DFT results

* Th4Os2Br3 in P-3m1: r2SCAN+rVV10 nearest-neighbour Th–Os distance 2.78 Å, nearest-neighbour Th–Br distance 3.15 Å
* NaCe₅Te₈ in I4̄: r2SCAN+rVV10 nearest-neighbour Ce–Te distance 3.20 Å, nearest-neighbour Na–Te distance 3.21 Å
* MoCoNi in Imm2: r2SCAN nearest-neighbour Co–Ni distance 2.53 Å, nearest-neighbour Mo–Co distance 2.54 Å
* Zr₃Fe₂Pd₂As₄ in Pm: r2SCAN nearest-neighbour Fe–As distance 2.44 Å, NN Fe–Fe separation 2.49 Å, nearest-neighbour Pd–As distance 2.49 Å, nearest-neighbour Zr–As distance 2.62 Å, nearest-neighbour Zr–Fe distance 2.73 Å